Simulation summary

According to optB86b-vdW, manganese sulfide (Mn2S3) (space group R-3c) has a total magnetic moment per atom of 0.00 Bohr magnetons per atom.
At the PBEsol level, the Ta-Ni compound Ta3Ni (space group Pm-3n) shows a density of states within about 0.2 eV of the Fermi energy of 0.987 states/eV per atom, a Voigt–Reuss–Hill shear modulus of 102.8 GPa, an aggregate Young's modulus Y (VRH) of 266.5 GPa, a single-crystal elastic constant C11 of 437.2 GPa, a single-crystal elastic constant C12 of 108.8 GPa and a single-crystal elastic constant C44 of 74.38 GPa.
At the r2SCAN level, W2As3 (space group C2/m) shows a formation energy of -0.10 eV/atom.
At the r2SCAN level, InGa4As3P2 (space group R3m) shows an average volume per atom of 22.8 Å³/atom.
According to PET-OMAD-S (machine-learned potential), SnAg2Ba2Se4S (space group Cm) has a softest optical mode frequency at q = 0 (negative if unstable) of 32.61 1/cm.
At the PET-OMat-S (machine-learned potential) level, USiS (space group P4/nmm) (+1.6% (001) biaxial strain) shows a strain energy per atom of 8.301 meV per atom and an average in-plane normal stress (+ tensile, − compressive) of 4.217 GPa.
At the PBEsol level, the Ca-Fe-Rh compound Ca2FeRh3 (space group R-3m) (remark: not the ground state) shows an average volume per atom of 17.0 Å³/atom.
According to SCAN, ZrMoSn2S8 (space group C2/m) (remark: doubtful: it includes the strain energy of another functional's geometry) has a formation energy of -0.74 eV/atom.